Computed values

Hf-Al-Sn compound Hf5AlSn2 (No. 140) by r2SCAN meta-GGA -> g(E_F) 0.83 per eV per atom
Zr-Cu-Zn compound Zr6CuZn (No. 200) by r2SCAN meta-GGA -> local magnetic moment on Zr 0.05 μB
La-Mg-Zn compound LaMg6Zn4 (No. 187) by r2SCAN meta-GGA -> mean La Bader volume 28.1 Å^3, mean Mg Bader volume 8.1 Å^3, mean Zn Bader volume 37.1 Å^3
thallium barium tantalum oxide (TlBa2TaO6) (No. 87) by r2SCAN meta-GGA -> cell volume per atom 14.9 Å3/atom
Co-Ni-Rh compound Co4NiRh (No. 2) by r2SCAN meta-GGA -> saturation magnetization 1.55 T, spin polarization at E_F -71 %
NaEu(SO4)2 (P21/m) by r2SCAN meta-GGA -> electron occupation of the 5d subshell per europium atom 1.1, occupied Eu 5d band center relative to the valence band maximum -4.08 eV, electron occupation of the 4f subshell per europium atom 6.2, occupied Eu 4f band center relative to the valence band maximum -0.96 eV, electron occupation of the 3p subshell per sulfur atom 1.2, occupied S 3p band center relative to the valence band maximum -6.17 eV
ScAm3O6 (R-3) by r2SCAN shifted to the HSE06 gap -> zero-frequency electronic refractive index 2.35, high-frequency dielectric constant 5.51, RI at 589 nm 2.67, static electronic birefringence 0.116, double refraction for 589 nm light 0.177, threshold energy for direct absorption of 1 per micrometer 2.63 eV
barium platinum arsenide (Ba8Pt3As) (No. 166) by r2SCAN+rVV10 -> C11 32.4 GPa, C12 14.3 GPa, C13 8.9 GPa, C33 18.5 GPa, C44 3.7 GPa, C14 1.4 GPa